Calculations on a substitutional Mn impurity at the Pt site in fct PtCo (site fraction 1/16) with DFT (r2SCAN) yield a ΔE_sub of 0.02 eV.

With BEEF-vdW, we obtain for a substitutional Cl impurity at the Te site in Y₄As₃Te (P6₃/mmc) (site fraction 1/6) (remark: doubtful: it includes the strain energy of another functional's geometry) a ΔE_sub of 0.02 eV.

Calculations on Ge substituting for N in LiCa2NSe (P4/mmm) (1 in 8) with MACE-MPA-0+D3(BJ) (machine-learned potential) yield a ΔE_sub of 4.49 eV.

With r²SCAN+SOC, we obtain for a substitutional Ge impurity at the In site in fluorite-type In₂Pt (site fraction 1/16) a ΔE_sub of 0.61 eV.

Calculations on Sb substituting for S (site 6 of 6) in Cd4Hg3S6Se (P1) (1 in 12) with PET-OMat-S (machine-learned potential) yield a ΔE_sub of 1.64 eV.

With DFT-PBEsol, we obtain for a substitutional As impurity at the O site in delafossite CoPdO₂ (site fraction 1/14) a ΔE_sub of 4.37 eV.

With BEEF-vdW, we obtain for a substitutional Co impurity at the Ni site in Al₅Ni₂Nb (C2/m) (site fraction 1/8) a ΔE_sub of 0.07 eV.

Calculations on a substitutional Pb impurity at the Zr site in Zr₃O (P6₃22) (site fraction 1/18) with hybrid DFT (HSE06) yield a ΔE_sub of 1.06 eV.

Calculations on a substitutional Se impurity at the Br site in LiBr (P4₂/mnm) (site fraction 1/16) with DFT-PBEsol yield a ΔE_sub of 2.98 eV.

Calculations on a substitutional Mg impurity at the Pb site (site 1 of 2) in Pb₃O₄ (Pbam) (site fraction 1/12) with DFT (r2SCAN) yield a ΔE_sub of -0.97 eV.

Calculations on a substitutional Mo impurity at the Mn site in SnPd₆Mn₂ (P-1) (site fraction 1/8) with DFT (r2SCAN) (remark: doubtful: it includes the strain energy of another functional's geometry) yield a ΔE_sub of 1.55 eV.

Calculations on a substitutional Ta impurity at the Zr site in Ga₄V₂Zr (I4/mmm) (site fraction 1/4) with rev-vdW-DF2 (remark: doubtful: it includes the strain energy of another functional's geometry) yield a ΔE_sub of 1.62 eV.

Calculations on a substitutional Ga impurity at the Sn site (site 1 of 2) in a sheet of Sn₃Se₄ (site fraction 1/12) with SCAN+rVV10 (remark: doubtful: it includes the strain energy of another functional's geometry) yield a ΔE_sub of -0.44 eV.

Calculations on Zn substituting for Ga (site 2 of 3) in Ga5AlSb6 (Pmm2) (1 in 10) with hybrid DFT (HSE06) yield a ΔE_sub of 0.64 eV.

Calculations on a substitutional Cd impurity at the Au site in Ga₄AuSr₂Ge₃ (P-4m2) (site fraction 1/4) with DFT-PBEsol yield a ΔE_sub of 0.81 eV.

Calculations on V substituting for Zr in ZrSnS4 (P21) (1 in 4) with DFT (r2SCAN) yield a ΔE_sub of 2.84 eV.